According to r2SCAN, hydrogen interstitial (H_i) in a-In-Ga-Zn-O with In:Ga:Zn = 1:1:4 (N = 156 atoms, sample 1) (remark: a learned potential made the glass; the activation energy is too high, to judge by measurements) has a minimax barrier for long-range diffusion starting at the lowest-energy site, charge state +1 of 1.20 eV.
At the r2SCAN level, an O vacancy in amorphous In-Ga-Zn oxide (In:Ga:Zn = 1:3:6) (154-atom sample no. 7) (remark: a learned potential made the glass; not checked against measurements) shows a minimax barrier for long-range diffusion starting at the lowest-energy site, charge state +2 of 1.86 eV.
At the DD-PBE0 level, hydrogen interstitial (H_i) in a-In-Ga-Zn-O with In:Ga:Zn = 3:1:2 (sample-averaged value) (remark: a learned potential made the glass; the activation energy is too high, to judge by measurements) shows a minimax barrier for long-range diffusion starting at the lowest-energy site, charge state +1 of 1.29 eV.
At the HSE06 level, O-vacancy defect in an a-In-Zn-O film composition of In:Zn = 5:1 (atomic) (N = 174 atoms, sample 7) (remark: a learned potential made the glass; not checked against measurements; the highest saddle's energy is only estimated; corrected for the glass's own relaxation) shows a minimax barrier for long-range diffusion starting at the lowest-energy site, charge state +2 of 0.84 eV.
At the HSE06 (relaxed in HSE06) level, an O vacancy in amorphous InGaZnO4 (cooled at 3 K/ps) (168-atom sample no. 4) (remark: a learned potential made the glass; not checked against measurements) shows a minimax barrier for long-range diffusion starting at the lowest-energy site, charge state +2 of 2.13 eV.
According to HISS, interstitial hydrogen in amorphous gallium zinc oxide (Ga:Zn = 5:1) (N = 174 atoms, sample 1) (remark: a learned potential made the glass; the activation energy is too high, to judge by measurements) has a minimax barrier for long-range diffusion starting at the lowest-energy site, charge state +1 of 1.58 eV.
At the r2SCAN level, O-vacancy defect in an a-In-Ga-O film composition of In:Ga = 2:1 (atomic) (N = 180 atoms, sample 8) (remark: a learned potential made the glass; not checked against measurements; the highest saddle's energy is only estimated) shows a minimax barrier for long-range diffusion starting at the lowest-energy site, charge state +2 of 1.03 eV.
At the HSE06 (relaxed in HSE06) level, interstitial hydrogen in amorphous gallium zinc oxide (Ga:Zn = 1:2) (N = 156 atoms, sample 2) (remark: a learned potential made the glass; the activation energy is too high, to judge by measurements) shows a minimax barrier for long-range diffusion starting at the lowest-energy site, charge state +1 of 1.60 eV.
At the HISS level, interstitial hydrogen in amorphous gallium zinc oxide (Ga:Zn = 2:1) (N = 168 atoms, sample 5) (remark: a learned potential made the glass; the activation energy is too high, to judge by measurements) shows a minimax barrier for long-range diffusion starting at the lowest-energy site, charge state +1 of 1.33 eV.
At the HSE06 level, missing oxygen atom in amorphous In-Ga-Zn oxide with In, Ga and Zn in the atomic ratio 2:1:1 (N = 171 atoms, sample 1) (remark: a learned potential made the glass; not checked against measurements; corrected for the glass's own relaxation) shows a minimax barrier for long-range diffusion starting at the lowest-energy site, charge state +2 of 1.50 eV.
At the HSE06 (relaxed in HSE06) level, missing oxygen atom in amorphous In-Ga-Zn oxide with In, Ga and Zn in the atomic ratio 10:1:1 (N = 177 atoms, sample 1) (remark: a learned potential made the glass; not checked against measurements) shows a minimax barrier for long-range diffusion starting at the lowest-energy site, charge state +2 of 1.39 eV.
At the DD-PBE0 level, a-Ga2O3 with interstitial H (sample-averaged value) (remark: a learned potential made the glass; the activation energy is too high, to judge by measurements) shows a minimax barrier for long-range diffusion starting at the lowest-energy site, charge state +1 of 1.43 eV.
According to r2SCAN, O-vacancy defect in an a-Ga-Zn-O film composition of Ga:Zn = 1:1 (atomic) (N = 162 atoms, sample 2) (remark: a learned potential made the glass; not checked against measurements; corrected for the glass's own relaxation) has a minimax barrier for long-range diffusion starting at the lowest-energy site, charge state +2 of 1.74 eV.
According to DD-PBE0, interstitial hydrogen in amorphous indium gallium oxide (In:Ga = 1:2) (N = 180 atoms, sample 2) (remark: a learned potential made the glass; the activation energy is too high, to judge by measurements) has a minimax barrier for long-range diffusion starting at the lowest-energy site, charge state +1 of 1.35 eV.
At the DD-PBE0 level, missing oxygen atom in amorphous In-Ga-Zn oxide with In, Ga and Zn in the atomic ratio 4:2:3 (sample-averaged value) (remark: a learned potential made the glass; not checked against measurements) shows a minimax barrier for long-range diffusion starting at the lowest-energy site, charge state +2 of 1.48 eV.
According to HSE06 (relaxed in HSE06), missing oxygen atom in amorphous In-Ga-Zn oxide with In, Ga and Zn in the atomic ratio 3:1:1 (sample-averaged value) (remark: a learned potential made the glass; not checked against measurements) has a minimax barrier for long-range diffusion starting at the lowest-energy site, charge state +2 of 1.37 eV.
At the HISS level, missing oxygen atom in amorphous In-Ga-Zn oxide with In, Ga and Zn in the atomic ratio 2:1:3 (N = 162 atoms, sample 4) (remark: a learned potential made the glass; not checked against measurements; corrected for the glass's own relaxation) shows a minimax barrier for long-range diffusion starting at the lowest-energy site, charge state +2 of 1.94 eV.
At the HSE06 (relaxed in HSE06) level, interstitial hydrogen in amorphous indium zinc oxide (In:Zn = 1:2) (N = 156 atoms, sample 4) (remark: a learned potential made the glass; the activation energy is too high, to judge by measurements) shows a minimax barrier for long-range diffusion starting at the lowest-energy site, charge state +1 of 1.20 eV.
According to HSE06, missing oxygen atom in amorphous In-Ga-Zn oxide with In, Ga and Zn in the atomic ratio 5:1:3 (N = 168 atoms, sample 4) (remark: a learned potential made the glass; not checked against measurements; corrected for the glass's own relaxation) has a minimax barrier for long-range diffusion starting at the lowest-energy site, charge state +2 of 1.71 eV.
At the HSE06 level, an O vacancy in amorphous In-Ga-Zn oxide (In:Ga:Zn = 1:1:2) (162-atom sample no. 5) (remark: a learned potential made the glass; not checked against measurements) shows a minimax barrier for long-range diffusion starting at the lowest-energy site, charge state +2 of 1.27 eV.
At the HSE06 (relaxed in HSE06) level, interstitial H in amorphous In2O3 (180-atom sample no. 3) (remark: a learned potential made the glass; the activation energy is too high, to judge by measurements) shows a minimax barrier for long-range diffusion starting at the lowest-energy site, charge state +1 of 1.41 eV.
According to HSE06 (relaxed in HSE06), an O vacancy in amorphous In-Ga-Zn oxide (In:Ga:Zn = 4:1:1) (174-atom sample no. 7) (remark: a learned potential made the glass; not checked against measurements; the highest saddle's energy is only estimated) has a minimax barrier for long-range diffusion starting at the lowest-energy site, charge state +2 of 1.43 eV.
At the DD-PBE0 level, interstitial H in amorphous In-Ga-Zn oxide (In:Ga:Zn = 1:4:1) (174-atom sample no. 4) (remark: a learned potential made the glass; the activation energy is too high, to judge by measurements) shows a minimax barrier for long-range diffusion starting at the lowest-energy site, charge state +1 of 1.61 eV.
At the DD-PBE0 level, hydrogen interstitial (H_i) in a-In-Ga-Zn-O with In:Ga:Zn = 2:2:1 (N = 168 atoms, sample 4) (remark: a learned potential made the glass; the activation energy is too high, to judge by measurements) shows a minimax barrier for long-range diffusion starting at the lowest-energy site, charge state +1 of 1.32 eV.